{"formula": "YPS₄ (yttrium thiophosphate)", "sg": "I4₁/acd", "case": "at a temperature of 600 K", "xc": "r2SCAN meta-GGA", "lattice contribution to the thermal conductivity along a within one grain of size 100 nm [W m⁻¹ K⁻¹]": 0.77, "κL along b in a single 100 nm grain [W m⁻¹ K⁻¹]": 0.77, "κL ∥ c (within one 100 nm grain) [W m⁻¹ K⁻¹]": 0.88}
{"formula": "MoTeO6", "sg": "R-3", "case": "at 600 K", "xc": "r2SCAN meta-GGA", "lattice contribution to the thermal conductivity along a within one grain of size 100 nm [W m⁻¹ K⁻¹]": 7.0, "κL along b in a single 100 nm grain [W m⁻¹ K⁻¹]": 7.0, "κL ∥ c (within one 100 nm grain) [W m⁻¹ K⁻¹]": 8.8}